First-principles data

When Sr6Al2O in Fm-3m is calculated with r2SCAN+rVV10, the volume is 32.6 Å3/atom. We ran SOGGA on Ta2GaC MAX phase in P63/mmc and found that its volume is 13.9 Å3/atom.